| compound | symmetry | functional | result |
|---|---|---|---|
| yttrium scandium silver nitride Y2ScAgN | P4/mmm, no. 123 | DFT-r2SCAN | mean net atomic charge of Y from Bader analysis 1.59 e; mean net atomic charge of Sc from Bader analysis 1.39 e; mean net atomic charge of Ag from Bader analysis -2.50 e; mean net atomic charge of N from Bader analysis -2.06 e |
| La2Pt9Al intermetallic | Cmmm, no. 65 | DFT-r2SCAN | L* (CIELAB colour) 83; a* (CIELAB colour) 0.00; b* (CIELAB color) 4; CIELAB chroma 4 |
| La4P3Te | P63/mmc, no. 194 | r²SCAN+rVV10 | ε″ (interband, 0.5 eV) 23; ε″ (interband, 0.75 eV) 17; ε″ (interband, 1 eV) 3.4; ε″ (interband, 1.25 eV) 0.63; ε″ (interband, 1.5 eV) 0.40; ε″ (interband, 2 eV) 5.8 |
| calcium cobalt rhodium germanide CaCoRhGe2 | I-4m2, no. 119 | DFT-r2SCAN | modulus of rigidity 63.7 GPa; Young's modulus of elasticity 158 GPa; Poisson's ratio (μ) 0.24; density 6.78 g/cm^3; modulus of hydrostatic compression 99.9 GPa; elastic anisotropy index Aᵁ 0.10 |
| YHg intermetallic | Pm-3m, no. 221 | DFT-r2SCAN | reflectance dip wavelength 670 nm; reflectivity at the dip 48 % |
| magnesium gallium fluoride MgGaF5 | Immm, no. 71 | DFT-r2SCAN | conduction-band effective mass 0.53 m_0 |
| ScPt5Zn4 intermetallic | P4/mmm, no. 123 | DFT-r2SCAN | reflectivity (450 nm) 53 %; reflectivity (550 nm) 57 %; reflectivity (633 nm) 64 %; reflectivity (650 nm) 64 % |
| LaY2Mg intermetallic | Immm, no. 71 | DFT-r2SCAN | La 5d partial density of states at the Fermi level per eV per La atom 1.37; La 4f partial density of states at the Fermi level per eV per La atom 0.17; Y 4d partial density of states at the Fermi level per eV per Y atom 1.39 |